Calculated properties

Q: What does PBEsol-1/2 give for GaN<sub>2</sub>Sc (Pna2<sub>1</sub>, no. 33)?
A: The PBEsol-1/2 lowest direct band gap minus fundamental band gap is 0.03 eV.

Q: What does PBEsol-1/2 give for CdHgSeTe (R3m, no. 160)?
A: The PBEsol-1/2 lowest direct band gap minus fundamental band gap is 0.00 eV.